First-principles data

- In4SnSe4 (Pa-3): HSE06 formation energy -0.57 eV per atom
- Sr2Pt3LiAs4 (P-4m2): r2SCAN+SOC formation energy -0.91 eV per atom
- BaYO6I (P312): r2SCAN formation energy -2.18 eV per atom
- Ir3CuAl4 (I4/mmm), I4/mmm site ordering, fraction of unlike pairs = 42%: WC (remark: doubtful: it includes the strain energy of another functional's geometry) formation energy -0.75 eV per atom
- CuAuSn (I4/mmm): LDA (remark: doubtful: it includes the strain energy of another functional's geometry) formation energy -0.06 eV per atom
- ZrTi2WC4 (C2/m): HSE06 formation energy -0.75 eV per atom
- Ba2CdBi2 (Cmc2_1): r2SCAN formation energy -0.96 eV per atom
- LiYRhSb (F-43m): HSE06 formation energy -1.05 eV per atom
- C18H14N2O2S2 (P21/c): rVV10 formation energy -0.14 eV per atom
- Co2AuAl4 (Imm2): r2SCAN formation energy -0.21 eV per atom
- ScRuCuSn (F-43m): PET-OMat-S (machine-learned potential) formation energy -0.32 eV per atom
- Sr2TiBiSe6 (R-3): PET-OMat-S (machine-learned potential) formation energy -1.08 eV per atom
- TaPtSi (F-43m): r2SCAN+rVV10 formation energy -0.35 eV per atom
- ordered Cd0.25Hg0.25Zn0.5S (P1): N12 (remark: doubtful: it includes the strain energy of another functional's geometry) formation energy -0.52 eV per atom
- ordered TiW0.5Mo0.5Co4 (P3m1): SevenNet-l3i5 (machine-learned potential) formation energy -0.23 eV per atom
- Pt2CoNiAl4 (P4mm): PET-OMat-S (machine-learned potential) formation energy -0.78 eV per atom
- CoNi2Cu2 (P-3m1): MACE-MPA-0 (machine-learned potential) formation energy 0.00 eV per atom
- BaGe2As2 (P42mc): SOGGA11 formation energy -0.54 eV per atom
- Ti5TaSiC3 (P3m1): PET-OMat-S (machine-learned potential) formation energy -0.54 eV per atom
- BaHfP2 (R-3m): r2SCAN formation energy -1.32 eV per atom
- BaSnHf2O6 (Pmm2): SevenNet-l3i5 (machine-learned potential) formation energy -2.94 eV per atom
- ordered ZrCuSi0.75Ge0.25 (Pm): PET-OMat-S (machine-learned potential) formation energy -0.65 eV per atom
- YNi4Si6 (I-42m): PBEsol formation energy -0.52 eV per atom
- MgGa2Te4 (P-42m): HSE06 (remark: doubtful: it includes the strain energy of another functional's geometry) formation energy -0.59 eV per atom